Computed values

acetylacetone (enol) adsorbed on bare GaN(10-10), coverage 1.01 per nm², intact / r2SCAN+rVV10 (remark: at best metastable, as a reacted form is lower in r2SCAN+rVV10) / shortest bond from adsorbate C to surface Ga: 2.08 Å / shortest bond from adsorbate O to surface Ga: 1.94 Å / shortest bond from adsorbate C to surface N: 1.55 Å / shortest hydrogen bond (O-H···N, from the adsorbate's H to the acceptor): 1.71 Å / largest change in C-C bond length on adsorption: 0.201 Å / largest change in C-O bond length on adsorption: 0.078 Å